Relaxed structures from a DFT study of Ge on Si's site near the interface of SiO2 on Si0.75Ge0.25(001) strained to Si

They can include metastable forms and reference structures, such as a clean host or a free molecule. Learned potentials proposed many of the starting structures, and made any amorphous part.

A periodic cell (Ge21H6O69Si112, charge -2), relaxed in r2SCAN:
208
Lattice="10.8886 0 0 0 10.8886 0 0.5327 0.1803 30.2467" pbc="T T T"
O 2.831 8.227 0.127
O 8.34 2.74 0.236
Si 1.676 7.14 0.612
Si 1.314 1.328 0.732
Si 4.435 4.146 0.699
Si 3.953 9.336 0.65
Si 7.265 1.605 0.784
Si 7.484 7.417 0.798
Si 9.163 9.139 0.768
Si 9.45 3.8 0.864
Si 2.825 5.449 1.861
Si 2.852 0.067 1.976
Si 8.347 5.549 1.988
Si 0.111 8.239 1.981
Si 5.592 8.232 1.959
Si 5.719 2.807 2.098
Si 8.301 10.876 2.104
Si 0.055 2.628 2.191
Si 4.231 1.438 3.335
Si 1.521 4.09 3.321
Si 4.212 6.815 3.274
Si 7.038 4.186 3.432
Si 9.719 6.842 3.388
Si 1.496 9.583 3.353
Si 6.869 9.575 3.42
Si 9.613 1.311 3.536
Si 2.89 2.787 4.705
Si 2.883 8.2 4.656
Si 8.312 8.214 4.699
Ge 5.512 0.038 4.794
Si 8.325 2.786 4.797
Ge 0.144 5.422 4.762
Ge 5.539 5.473 4.753
Ge 0.13 10.843 4.843
Ge 1.548 6.855 6.134
Ge 1.534 1.425 6.156
Ge 6.938 1.434 6.186
Si 4.195 4.098 6.162
Si 9.671 4.077 6.199
Ge 6.963 6.875 6.155
Si 4.158 9.517 6.151
Si 9.614 9.493 6.191
Si 5.538 2.773 7.549
Si 8.304 5.439 7.522
Si 2.871 5.452 7.54
Si 5.539 8.211 7.529
Si 10.995 8.165 7.523
Si 2.846 10.88 7.529
Si 8.294 10.891 7.54
Si 11.014 2.74 7.561
Si 4.178 1.395 8.868
Si 9.631 1.386 8.905
Si 1.518 4.078 8.893
Si 6.952 4.091 8.891
Si 4.197 6.848 8.902
Si 9.642 6.811 8.877
Si 1.479 9.518 8.874
Si 6.92 9.544 8.892
Si 8.286 8.169 10.21
Si 2.871 2.742 10.264
Si 8.292 2.752 10.274
Ge 5.555 5.436 10.275
Ge 10.99 5.407 10.259
Si 2.84 8.207 10.257
Ge 5.513 10.914 10.261
Ge 10.975 10.853 10.277
Si 9.58 9.47 11.644
Ge 1.515 1.371 11.667
Ge 6.888 1.425 11.699
Si 4.204 4.064 11.688
Si 9.641 4.064 11.693
Ge 1.508 6.799 11.667
Ge 6.962 6.836 11.687
Si 4.145 9.572 11.672
Si 11.012 2.717 13.029
Si 10.913 8.104 12.993
Si 5.527 8.234 12.979
Si 8.212 10.813 12.974
Si 5.508 2.779 13.148
Si 2.895 5.417 13.054
Si 8.316 5.422 13.078
Si 2.838 10.895 13.118
Si 9.589 1.283 14.238
Si 1.399 9.426 14.301
Si 1.536 4.046 14.388
Si 4.242 6.883 14.355
Si 6.856 9.521 14.409
Si 4.155 1.42 14.54
Si 6.957 4.126 14.483
Si 9.622 6.799 14.477
Si 10.867 10.737 15.568
Si 8.35 2.641 15.682
Si 2.781 8.152 15.687
Ge 11.064 5.403 15.792
Ge 5.74 5.727 15.821
Si 8.243 8.211 15.781
Si 2.997 2.966 15.924
Ge 5.55 10.912 15.883
O 1.04 0.852 16.325
Si 10.049 3.612 16.959
Si 7.272 1.152 17.129
Si 4.179 4.595 17.061
Si 1.788 6.563 17.099
Si 3.935 9.605 17.083
Si 9.385 9.746 17.071
Si 0.782 2.006 17.428
O 2.291 2.617 17.436
Ge 6.908 7.17 17.478
O 3.001 5.597 17.644
O 8.34 10.895 17.646
H 3.013 10.519 17.815
O 4.986 3.972 18.343
H 9.628 3.972 18.327
O 6.78 2.002 18.444
O 1.081 7.205 18.427
O 9.964 8.965 18.407
Si 5.321 8.557 18.593
O 11.181 1.248 18.78
Si 6.294 3.402 19.086
O 7.521 4.47 19.149
Si 10.606 7.669 19.144
O 9.566 6.413 19.185
Si 7.978 6.03 19.354
O 5.926 9.841 19.46
O 4.729 7.537 19.757
Si 10.893 1.253 20.357
O 5.824 3.11 20.596
O 11.018 8.136 20.644
O 9.304 1.19 20.731
O 0.637 2.608 20.945
Si 5.621 10.408 20.946
O 4.624 0.788 21.006
O 7.725 6.333 20.954
O 0.671 10.783 20.963
O 3.235 2.973 21.226
Si 4.695 2.346 21.447
Si 4.544 7.675 21.36
Si 10.907 9.438 21.591
O 7.011 10.904 21.585
O 1.581 4.971 21.656
O 3.02 7.278 21.73
Si 8.571 0.254 21.844
Si 1.771 3.351 21.809
O 4.914 9.202 21.782
O 9.325 9.71 21.85
O 5.5 6.674 22.188
Si 6.998 6.11 22.386
Si 2.318 6.087 22.567
O 6.972 4.548 22.841
O 5.183 2.532 22.984
O 0.765 9.169 22.991
O 8.731 0.947 23.289
O 1.55 2.831 23.32
O 3.465 5.279 23.372
O 7.685 6.954 23.589
O 1.32 6.705 23.669
Si 6.186 3.503 23.811
H 1.995 3.263 24.057
Si 0.638 8.079 24.173
O 9.988 7.763 24.455
Si 8.079 1.214 24.737
O 7.188 2.562 24.654
O 5.336 4.37 24.879
Si 3.927 5.148 24.907
Si 8.563 7.216 24.923
O 7.185 10.811 25.174
O 1.323 8.639 25.503
O 2.75 4.243 25.566
O 4.081 6.601 25.582
O 8.73 5.82 25.738
O 9.301 1.47 25.757
O 7.933 8.357 25.889
O 5.425 8.883 25.98
H 2.805 10.613 26.031
Si 6.892 9.565 26.182
O 0.69 2.792 26.351
Si 2.115 9.474 26.643
Si 4.533 7.711 26.68
Si 10.121 2.285 26.883
Si 1.997 3.602 26.85
O 9.289 3.636 27.237
Si 8.96 5.228 27.236
O 3.213 8.437 27.27
O 3.006 2.547 27.54
O 5.254 4.294 27.594
O 1.068 10.018 27.744
O 7 10.151 27.691
O 5.432 1.362 27.836
O 1.643 4.816 27.841
O 5.391 6.931 27.815
O 10.199 6.051 27.905
O 10.357 1.247 28.101
O 7.591 5.451 28.053
Ge 4.574 2.814 28.242
Si 6.011 5.528 28.357
Si 6.198 0.226 28.731
Si 0.584 5.573 28.81
Si 11.037 10.828 28.809
O 9.938 9.813 29.427
O 1.387 6.781 29.514
O 5.131 10.212 29.541
H 7.72 7.354 29.611
O 7.212 1.013 29.698
O 4.471 3.093 29.946
O 10.903 4.498 29.854
O 5.771 5.387 29.949
H 2.351 2.492 30.014
O 1.026 0.409 30.065

A periodic cell (Ge21H6O69Si112, charge -1, net moment 1 μB), relaxed in r2SCAN:
208
Lattice="10.8886 0 0 0 10.8886 0 0.5327 0.1803 30.2467" pbc="T T T"
O 2.823 8.216 0.139
O 8.332 2.731 0.243
Si 1.665 7.126 0.603
Si 3.947 9.33 0.639
Si 1.297 1.313 0.72
Si 4.426 4.138 0.684
Si 7.253 1.593 0.772
Si 7.469 7.405 0.782
Si 9.153 9.131 0.757
Si 9.445 3.796 0.851
Si 2.818 5.44 1.857
Si 2.842 0.062 1.969
Si 8.336 5.543 1.98
Si 0.104 8.229 1.972
Si 5.586 8.223 1.954
Si 5.708 2.798 2.088
Si 8.293 10.87 2.099
Si 0.05 2.624 2.186
Si 4.224 1.428 3.331
Si 1.511 4.087 3.321
Si 4.208 6.801 3.27
Si 1.486 9.576 3.345
Si 7.026 4.177 3.423
Si 9.711 6.832 3.382
Si 6.86 9.57 3.416
Si 9.611 1.3 3.527
Si 2.883 2.78 4.707
Si 2.877 8.194 4.654
Si 8.305 8.207 4.703
Ge 5.509 0.036 4.793
Si 8.322 2.777 4.792
Ge 0.142 5.423 4.761
Ge 5.536 5.466 4.75
Ge 0.127 10.837 4.839
Ge 1.543 6.852 6.131
Si 4.156 9.514 6.146
Ge 1.526 1.416 6.152
Ge 6.935 1.428 6.181
Si 4.193 4.093 6.159
Si 9.669 4.074 6.192
Ge 6.954 6.864 6.15
Si 9.612 9.491 6.189
Si 5.542 2.771 7.548
Si 8.303 5.439 7.52
Si 2.87 5.455 7.538
Si 5.54 8.209 7.527
Si 10.999 8.164 7.525
Si 2.844 10.882 7.529
Si 8.293 10.894 7.541
Si 11.015 2.738 7.559
Si 4.18 1.393 8.868
Si 9.633 1.383 8.909
Si 1.516 4.079 8.892
Si 6.95 4.092 8.894
Si 4.2 6.844 8.904
Si 9.646 6.806 8.878
Si 1.477 9.521 8.879
Si 6.918 9.545 8.891
Si 8.29 8.17 10.213
Si 2.877 2.746 10.266
Si 8.294 2.753 10.282
Ge 5.563 5.442 10.281
Ge 10.995 5.409 10.263
Si 2.844 8.208 10.265
Ge 5.517 10.916 10.263
Ge 10.984 10.861 10.285
Si 9.586 9.476 11.643
Ge 1.523 1.376 11.671
Ge 6.887 1.424 11.699
Si 4.21 4.071 11.689
Si 9.647 4.068 11.697
Ge 1.508 6.8 11.668
Ge 6.968 6.838 11.689
Si 4.154 9.573 11.676
Si 11.025 2.722 13.037
Si 10.923 8.108 12.999
Si 5.54 8.239 12.986
Si 8.216 10.823 12.979
Si 2.901 5.43 13.06
Si 8.323 5.431 13.085
Si 2.846 10.905 13.124
Si 5.521 2.784 13.154
Si 9.597 1.29 14.243
Si 1.407 9.434 14.306
Si 1.542 4.056 14.397
Si 4.253 6.889 14.362
Si 6.865 9.528 14.417
Si 4.168 1.423 14.55
Si 6.965 4.134 14.491
Si 9.632 6.803 14.486
Si 10.88 10.748 15.577
Si 8.36 2.65 15.69
Si 2.791 8.16 15.693
Ge 11.076 5.412 15.804
Ge 5.752 5.737 15.83
Si 8.253 8.218 15.792
Si 3.007 2.973 15.935
Ge 5.563 10.919 15.892
O 1.053 0.873 16.316
Si 10.06 3.62 16.969
Si 7.284 1.16 17.138
Si 4.191 4.602 17.071
Si 1.8 6.574 17.11
Si 3.944 9.614 17.087
Si 9.398 9.754 17.081
Si 0.791 2.011 17.438
O 2.3 2.626 17.442
Ge 6.919 7.179 17.488
O 3.012 5.606 17.646
O 8.353 10.904 17.647
H 3.018 10.535 17.805
O 4.999 3.979 18.345
H 9.635 3.984 18.334
O 6.788 2.009 18.447
O 1.091 7.215 18.432
O 9.978 8.971 18.411
Si 5.327 8.567 18.601
O 11.183 1.239 18.775
Si 6.305 3.408 19.096
O 7.532 4.476 19.144
O 9.576 6.42 19.183
Si 10.617 7.676 19.155
Si 7.992 6.033 19.363
O 5.931 9.853 19.457
O 4.735 7.542 19.755
Si 10.899 1.255 20.358
O 5.834 3.116 20.601
O 9.31 1.197 20.731
O 11.027 8.142 20.652
O 0.647 2.618 20.922
Si 5.624 10.417 20.948
O 4.627 0.797 21.002
O 7.731 6.335 20.955
O 0.678 10.789 20.967
O 3.242 2.986 21.216
Si 4.697 2.353 21.448
Si 4.548 7.68 21.362
O 1.582 4.98 21.647
Si 10.911 9.446 21.599
O 7.016 10.914 21.581
O 3.023 7.284 21.726
Si 8.575 0.261 21.844
Si 1.775 3.36 21.796
O 4.919 9.208 21.778
O 9.328 9.717 21.847
O 5.505 6.677 22.184
Si 7.001 6.112 22.389
Si 2.32 6.092 22.563
O 6.973 4.55 22.843
O 5.18 2.538 22.986
O 0.763 9.177 23.002
O 8.731 0.952 23.29
O 1.547 2.832 23.303
O 3.465 5.281 23.367
O 7.689 6.957 23.587
O 1.323 6.71 23.665
Si 6.186 3.507 23.813
H 1.997 3.255 24.042
Si 0.639 8.079 24.178
O 9.992 7.757 24.467
Si 8.071 1.212 24.735
O 7.184 2.562 24.657
O 5.336 4.376 24.88
Si 3.922 5.145 24.903
Si 8.563 7.214 24.924
O 7.175 10.807 25.167
O 1.325 8.636 25.51
O 2.749 4.23 25.558
O 4.064 6.595 25.589
O 8.72 5.815 25.739
O 9.288 1.459 25.766
O 7.93 8.354 25.89
O 5.419 8.875 25.972
H 2.798 10.62 26.045
Si 6.885 9.559 26.171
O 0.681 2.782 26.345
Si 2.113 9.472 26.648
Si 4.526 7.708 26.678
Si 1.987 3.594 26.837
Si 10.113 2.278 26.881
O 9.286 3.63 27.243
Si 8.949 5.221 27.233
O 3.213 8.439 27.279
O 2.99 2.541 27.541
O 5.242 4.289 27.594
O 6.99 10.144 27.684
O 5.421 1.358 27.835
O 1.633 4.811 27.828
O 5.386 6.928 27.815
O 1.065 10.008 27.756
O 10.184 6.046 27.912
O 10.352 1.244 28.107
O 7.583 5.44 28.058
Ge 4.559 2.809 28.232
Si 6.002 5.524 28.35
Si 6.189 0.219 28.718
Si 0.576 5.563 28.796
Si 11.023 10.818 28.805
O 9.918 9.801 29.421
O 1.378 6.77 29.51
O 5.124 10.206 29.538
H 7.711 7.348 29.595
O 7.204 0.999 29.694
O 4.452 3.087 29.941
O 10.906 4.489 29.851
O 5.76 5.383 29.947
H 2.334 2.465 29.992
O 0.993 0.387 30.085

A periodic cell (Ge21H6O69Si112), relaxed in r2SCAN:
208
Lattice="10.8886 0 0 0 10.8886 0 0.5327 0.1803 30.2467" pbc="T T T"
O 2.816 8.206 0.151
O 8.324 2.722 0.25
Si 1.654 7.113 0.591
Si 3.941 9.324 0.627
Si 1.281 1.298 0.707
Si 4.415 4.13 0.668
Si 9.143 9.123 0.745
Si 7.242 1.581 0.761
Si 9.439 3.791 0.838
Si 7.456 7.393 0.764
Si 2.81 5.431 1.851
Si 5.581 8.213 1.947
Si 2.833 0.057 1.96
Si 8.325 5.538 1.97
Si 0.097 8.22 1.962
Si 5.697 2.787 2.076
Si 8.285 10.864 2.092
Si 0.046 2.622 2.178
Si 4.216 1.417 3.326
Si 1.5 4.085 3.32
Si 4.203 6.788 3.263
Si 1.475 9.571 3.336
Si 7.012 4.169 3.412
Si 9.704 6.823 3.375
Si 6.85 9.565 3.409
Si 9.61 1.291 3.516
Si 2.875 2.773 4.71
Ge 5.534 5.46 4.747
Si 2.871 8.189 4.652
Si 8.297 8.201 4.709
Ge 5.507 0.036 4.79
Si 8.318 2.769 4.787
Ge 0.14 5.426 4.76
Ge 0.125 10.833 4.835
Ge 1.517 1.408 6.148
Ge 1.536 6.849 6.128
Ge 6.944 6.855 6.145
Si 4.153 9.514 6.14
Ge 6.93 1.423 6.176
Si 4.19 4.091 6.156
Si 9.666 4.074 6.183
Si 9.611 9.491 6.188
Si 5.546 2.769 7.549
Si 8.301 5.443 7.521
Si 2.868 5.46 7.539
Si 5.542 8.208 7.527
Si 11.003 8.166 7.529
Si 2.841 10.886 7.53
Si 8.292 10.899 7.544
Si 11.016 2.738 7.559
Si 4.182 1.393 8.87
Si 9.636 1.382 8.915
Si 1.513 4.083 8.893
Si 6.947 4.096 8.899
Si 4.203 6.843 8.908
Si 9.65 6.804 8.88
Si 1.475 9.527 8.886
Si 6.915 9.548 8.893
Si 8.292 8.174 10.218
Si 2.88 2.751 10.27
Si 8.296 2.757 10.291
Ge 11 5.415 10.27
Ge 5.569 5.45 10.29
Si 2.846 8.211 10.273
Ge 5.521 10.921 10.268
Ge 10.992 10.871 10.295
Si 9.592 9.484 11.644
Ge 1.53 1.383 11.678
Ge 6.887 1.427 11.702
Si 4.215 4.079 11.693
Si 9.652 4.074 11.703
Ge 1.509 6.803 11.673
Ge 6.973 6.842 11.695
Si 4.161 9.578 11.681
Si 11.034 2.728 13.047
Si 10.932 8.114 13.007
Si 5.551 8.246 12.995
Si 8.22 10.834 12.986
Si 2.906 5.442 13.067
Si 8.33 5.441 13.095
Si 2.854 10.915 13.133
Si 5.531 2.792 13.161
Si 9.603 1.298 14.25
Si 1.414 9.441 14.314
Si 1.549 4.066 14.407
Si 4.263 6.896 14.37
Si 6.875 9.536 14.426
Si 6.972 4.144 14.502
Si 9.642 6.809 14.497
Si 4.178 1.429 14.56
Si 10.891 10.759 15.587
Si 8.369 2.66 15.7
Si 2.8 8.169 15.699
Ge 11.085 5.42 15.815
Ge 5.762 5.747 15.839
Si 8.264 8.226 15.802
Si 3.016 2.98 15.945
Ge 5.574 10.926 15.901
O 1.065 0.893 16.307
Si 10.071 3.627 16.98
Si 7.293 1.168 17.147
Si 4.2 4.609 17.08
Si 1.809 6.584 17.119
Si 3.952 9.623 17.092
Si 9.411 9.762 17.093
Si 0.801 2.015 17.447
O 2.309 2.632 17.447
Ge 6.929 7.187 17.496
O 3.022 5.614 17.648
O 8.363 10.912 17.649
H 3.023 10.549 17.797
O 5.01 3.986 18.347
H 9.643 3.994 18.342
O 6.793 2.014 18.45
O 1.1 7.226 18.436
O 9.988 8.977 18.416
Si 5.333 8.575 18.608
O 11.187 1.227 18.77
Si 6.313 3.415 19.104
O 7.543 4.481 19.136
O 9.585 6.426 19.181
Si 10.626 7.682 19.166
Si 8.004 6.034 19.369
O 5.938 9.863 19.455
O 4.74 7.547 19.753
Si 10.905 1.256 20.358
O 5.841 3.124 20.605
O 9.316 1.201 20.729
O 11.034 8.146 20.66
O 0.655 2.625 20.899
Si 5.628 10.426 20.949
O 4.631 0.806 20.994
O 7.738 6.333 20.957
O 0.683 10.792 20.971
O 3.247 2.997 21.207
Si 4.699 2.36 21.448
Si 4.551 7.685 21.362
O 1.583 4.987 21.639
Si 10.915 9.452 21.607
O 7.019 10.923 21.58
O 3.027 7.288 21.722
Si 8.579 0.266 21.844
Si 1.778 3.367 21.784
O 4.922 9.215 21.773
O 9.33 9.721 21.844
O 5.51 6.683 22.18
Si 7.003 6.112 22.391
Si 2.322 6.096 22.558
O 6.972 4.552 22.847
O 5.178 2.54 22.986
O 0.759 9.181 23.012
O 8.734 0.954 23.291
O 1.543 2.83 23.287
O 3.468 5.282 23.361
O 7.695 6.96 23.584
O 1.33 6.713 23.665
Si 6.184 3.507 23.815
H 1.996 3.246 24.028
Si 0.642 8.078 24.182
O 9.999 7.746 24.479
Si 8.065 1.208 24.732
O 7.182 2.561 24.659
O 5.333 4.374 24.883
Si 3.918 5.142 24.897
Si 8.565 7.21 24.923
O 7.168 10.803 25.16
O 2.744 4.223 25.549
O 1.327 8.634 25.516
O 4.054 6.587 25.593
O 8.708 5.807 25.739
O 9.276 1.446 25.774
O 7.929 8.349 25.889
O 5.415 8.867 25.967
H 2.795 10.624 26.06
Si 6.88 9.553 26.159
O 0.672 2.773 26.338
Si 4.521 7.703 26.674
Si 2.114 9.47 26.653
Si 1.979 3.586 26.822
Si 10.106 2.27 26.877
O 9.282 3.623 27.248
Si 8.94 5.211 27.228
O 3.215 8.437 27.287
O 2.979 2.533 27.535
O 5.234 4.283 27.593
O 6.984 10.136 27.677
O 5.414 1.354 27.833
O 1.626 4.801 27.82
O 5.383 6.925 27.815
O 1.065 9.995 27.77
O 10.172 6.04 27.913
O 10.351 1.24 28.111
O 7.578 5.429 28.064
Ge 4.548 2.804 28.22
Si 5.996 5.519 28.342
Si 6.183 0.21 28.704
Si 0.57 5.554 28.782
Si 11.011 10.807 28.8
O 9.9 9.789 29.415
O 1.37 6.76 29.504
O 5.119 10.199 29.533
H 7.703 7.342 29.576
O 7.198 0.984 29.689
O 10.906 4.483 29.849
O 4.435 3.081 29.934
O 5.752 5.379 29.944
H 2.321 2.436 29.968
O 0.959 0.365 30.105

A periodic cell (Ge21H6O69Si112), relaxed in r2SCAN:
208
Lattice="10.8886 0 0 0 10.8886 0 0.5327 0.1803 30.2467" pbc="T T T"
O 8.339 2.689 0.238
O 2.782 8.216 0.165
Si 4.584 3.827 0.308
Si 1.576 7.181 0.627
Si 3.941 9.299 0.637
Si 7.294 1.514 0.746
Si 7.479 7.397 0.723
Si 1.433 1.314 0.759
Si 9.462 3.772 0.789
O 3.188 4.465 0.808
Si 9.158 9.155 0.753
Si 2.611 5.524 1.95
Si 8.331 5.524 1.922
Si 5.591 8.182 1.927
Si 5.68 2.673 1.996
Si 0.049 8.257 2.01
Si 2.837 10.863 2.035
Si 0.077 2.627 2.148
Si 8.302 10.847 2.124
Si 4.196 1.392 3.334
Si 6.966 4.148 3.319
Si 4.195 6.768 3.254
Si 1.419 4.1 3.401
Si 9.667 6.806 3.379
Si 1.455 9.54 3.398
Si 6.834 9.545 3.406
Si 9.637 1.295 3.501
Si 2.859 2.773 4.712
Si 8.287 2.763 4.734
Ge 5.526 5.428 4.721
Si 2.86 8.151 4.673
Si 8.272 8.186 4.714
Ge 10.959 5.433 4.82
Ge 5.498 10.909 4.795
Ge 0.113 10.836 4.86
Ge 6.924 6.827 6.139
Si 4.138 9.498 6.145
Ge 1.514 1.404 6.161
Ge 6.931 1.411 6.161
Si 4.185 4.076 6.154
Si 9.603 4.053 6.192
Ge 1.521 6.83 6.152
Si 9.594 9.477 6.19
Si 5.542 2.752 7.542
Si 2.859 5.437 7.545
Si 8.268 5.428 7.536
Si 5.527 8.185 7.525
Si 10.99 8.16 7.538
Si 2.831 10.873 7.537
Si 8.281 10.886 7.543
Si 10.99 2.728 7.554
Si 4.179 1.378 8.868
Si 9.625 1.366 8.918
Si 1.496 4.065 8.892
Si 6.925 4.079 8.91
Si 4.189 6.827 8.912
Si 9.637 6.788 8.88
Si 1.463 9.517 8.894
Si 6.902 9.531 8.888
Si 8.283 8.161 10.216
Si 2.869 2.734 10.265
Si 8.286 2.743 10.292
Ge 5.552 5.435 10.298
Ge 10.991 5.403 10.27
Si 2.836 8.198 10.275
Ge 5.514 10.905 10.268
Ge 10.981 10.86 10.3
Si 9.582 9.469 11.645
Ge 1.524 1.368 11.679
Ge 6.88 1.411 11.702
Si 4.2 4.062 11.695
Si 9.645 4.06 11.702
Ge 1.5 6.79 11.673
Ge 6.966 6.828 11.693
Si 4.154 9.563 11.681
Si 11.03 2.715 13.046
Si 10.924 8.102 13.007
Si 5.548 8.232 12.994
Si 8.212 10.82 12.987
Si 2.897 5.429 13.067
Si 8.324 5.428 13.093
Si 2.849 10.9 13.133
Si 5.523 2.776 13.159
Si 9.599 1.283 14.248
Si 1.41 9.427 14.313
Si 1.543 4.054 14.405
Si 4.262 6.88 14.366
Si 6.868 9.524 14.428
Si 6.966 4.129 14.498
Si 9.635 6.798 14.496
Si 4.175 1.411 14.56
Si 10.89 10.748 15.587
Si 8.364 2.645 15.695
Si 2.803 8.156 15.692
Ge 11.079 5.41 15.811
Ge 5.764 5.735 15.837
Si 8.261 8.217 15.8
Si 3.018 2.971 15.937
Ge 5.567 10.909 15.908
O 1.065 0.885 16.3
Si 10.066 3.616 16.972
Si 7.291 1.155 17.146
Si 4.204 4.596 17.078
Si 1.813 6.57 17.106
Si 3.948 9.601 17.101
Si 9.411 9.751 17.094
Si 0.802 2.013 17.436
O 2.311 2.628 17.437
Ge 6.928 7.177 17.493
O 3.023 5.6 17.638
O 8.361 10.9 17.647
H 3.012 10.526 17.799
O 5.01 3.972 18.347
H 9.639 3.976 18.335
O 6.795 2.005 18.446
O 1.109 7.223 18.416
O 9.99 8.966 18.414
Si 5.327 8.551 18.623
O 11.192 1.239 18.763
Si 6.314 3.403 19.105
O 7.542 4.472 19.131
O 9.599 6.409 19.153
Si 10.636 7.668 19.154
Si 8.017 6.024 19.35
O 5.927 9.842 19.464
O 4.746 7.516 19.766
Si 10.934 1.24 20.355
O 5.85 3.106 20.605
O 11.059 8.122 20.645
O 9.348 1.169 20.729
O 0.689 2.595 20.923
O 7.761 6.346 20.931
O 0.731 10.768 20.924
Si 5.659 10.384 20.975
O 4.68 0.775 21.056
O 3.277 2.953 21.269
Si 4.575 7.638 21.382
Si 4.74 2.337 21.488
Si 10.98 9.434 21.589
O 7.072 10.849 21.576
O 1.61 4.947 21.678
Si 8.624 0.231 21.85
Si 1.803 3.328 21.829
O 3.057 7.24 21.757
O 4.96 9.164 21.794
O 9.404 9.703 21.869
O 5.539 6.621 22.18
Si 7.054 6.099 22.375
Si 2.341 6.058 22.602
O 7.079 4.535 22.819
O 5.257 2.544 23.009
O 0.883 9.175 22.963
O 8.76 0.939 23.284
O 1.547 2.792 23.329
O 3.469 5.242 23.419
O 7.742 6.979 23.546
O 1.328 6.697 23.68
Si 6.279 3.518 23.813
H 2.032 3.164 24.074
Si 0.699 8.105 24.157
O 10.027 7.883 24.411
Si 8.133 1.207 24.741
O 7.261 2.568 24.673
O 5.453 4.443 24.846
Si 3.991 5.107 24.937
Si 8.635 7.249 24.867
O 7.237 10.806 25.195
O 1.39 8.65 25.492
O 2.898 4.118 25.618
O 8.89 5.832 25.626
O 4.071 6.564 25.621
O 9.383 1.456 25.734
O 7.963 8.327 25.879
O 5.454 8.839 25.943
H 2.863 10.636 26.041
Si 6.914 9.533 26.157
O 0.805 2.738 26.391
Si 2.171 9.488 26.633
Si 4.555 7.692 26.679
Si 10.2 2.282 26.849
Si 2.097 3.569 26.912
Si 9.038 5.239 27.125
O 9.386 3.653 27.171
O 3.259 8.454 27.286
O 5.27 4.259 27.516
O 1.107 10.023 27.732
O 6.974 10.088 27.686
O 3.037 2.588 27.775
O 1.67 4.861 27.789
O 5.407 6.916 27.834
O 5.432 1.365 27.896
O 7.635 5.476 27.868
O 10.214 6.074 27.891
O 10.363 1.258 28.102
Si 6.071 5.482 28.22
Ge 4.645 2.85 28.462
Si 6.189 0.185 28.706
Si 0.598 5.565 28.762
Si 11.109 10.873 28.779
O 1.341 6.771 29.542
H 7.719 7.344 29.537
O 10.035 9.865 29.471
O 5.116 10.197 29.562
O 7.257 0.891 29.696
O 10.921 4.453 29.792
O 5.978 5.208 29.84
O 1.155 0.525 29.975
H 2.793 2.438 30.228
